Simulation summary

Within r2SCAN+rVV10, cubic Cs3SbS3 [P2_13] is found to have a rigidity modulus of 6.2 GPa, a tensile modulus of 16.4 GPa, a Poisson's ratio ν of 0.32, a crystal density of 3.84 g/cc, an inverse volume compressibility of 15.0 GPa and a universal anisotropy index (5G_V/G_R + K_V/K_R − 6) of 0.04.